Calculated properties

- GeNbCSn in P3m1, #156: DFT (r2SCAN) density of states within about 0.2 eV of the Fermi energy 0.622 states/eV per atom, average electron speed at the Fermi level 3.934 10⁵ m/s
- anti-CdI2-type dititanium oxide, -1.5% equibiaxial strain in (0001): GFN1-xTB (tight binding) density of states within about 0.2 eV of the Fermi energy 2.019 states/eV per atom, average electron speed at the Fermi level 0.788 10⁵ m/s, strain energy E$_{s}$ 5.027 meV atom⁻¹, mean biaxial stress (tension positive) -4.370 GPa
- Ta$_{3}$C$_{2}$Si in P$\bar{3}$m1, #164: AM05 density of states within about 0.2 eV of the Fermi energy 0.450 states/eV per atom
- α-nickel(II) sulfide, ε$_{biax}$ = +2.4% in the (0001) plane, all other strains zero: DFT-PBEsol density of states within about 0.2 eV of the Fermi energy 0.672 states/eV per atom, average electron speed at the Fermi level 3.575 10⁵ m/s, strain energy E$_{s}$ 15.11 meV atom⁻¹, mean biaxial stress (tension positive) 7.708 GPa